Computed values

Calculations on MgSc₂Se₂S₂ in C2, #5 with mTASK (remark: doubtful) yield a CBM effective mass of 1.54 m₀.

With DFT (r2SCAN), we obtain for Li2CdTe2 in P21/m (at 1.5 GPa) a CBM effective mass of 0.33 m₀.